Simulation summary

shorted MIM capacitor with a wurtzite Al0.67Sc0.33N(0001) dielectric and Mo(110) electrodes, 8 cation planes thick, ordered alloy with zigzag chains of the rarer cation, bcc Mo strained to fit the film, abrupt single-domain model, with Ta in place of the metal of the electrode's first plane at its top interface by TASK on r2SCAN+rVV10 geometries (remark: not checked against measurements) -> ferroelectric modulation of the two-interface mean electron barrier (P↑ minus P↓) 0.19 eV
zero-bias MIM junction of FE HfO2(001) (Pca2_1) with Mo(110) on both sides, 8 cation planes thick, bcc Mo strained to fit the film, abrupt single-domain model, polarization counted from cubic fluorite, with 1/2 O removed for each outermost cation at its top interface by RPBE on r2SCAN+rVV10 geometries (remark: not checked against measurements) -> ferroelectric modulation of the two-interface mean electron barrier (P↑ minus P↓) -0.67 eV, [E(P↑) − E(P↓)]/A 0.30 J/m2
a shorted capacitor of tetragonal (P4mm) PbTiO3 (001) between Co-ended CoAl(001) electrodes, 16 cation planes thick, ending in TiO2 below and PbO above, CsCl-type CoAl strained to fit the film, abrupt single-domain model by PBEsol on r2SCAN+rVV10 geometries (remark: not checked against measurements; carriers spilled into the film in r2SCAN+rVV10, so barriers and fields reflect a pinned band edge, not the interface; sensitive to spin) -> ferroelectric modulation of the two-interface mean electron barrier (P↑ minus P↓) 0.15 eV